First-principles data

- antipolar Pbca Hf₀.₅Zr₀.₅O₂ (100) slab in vacuum (6 cation layers), indexed with a = 10.0 Å, b = 5.2 Å, c = 5.1 Å, Hf and Zr on alternating planes, each surface with 1 added O in peroxide form per 27 Å²: r2SCAN+rVV10 (remark: not checked against measurements) percent change in the distance between cation planes 1 and 2 with respect to the bulk (counting inward from each surface and averaging the two) 10.4 %, percent change in the distance between cation planes 2 and 3 with respect to the bulk (counting inward from each surface and averaging the two) -0.3 %, percent change in the distance between cation planes 3 and 4 with respect to the bulk (counting inward from each surface and averaging the two) 0.6 %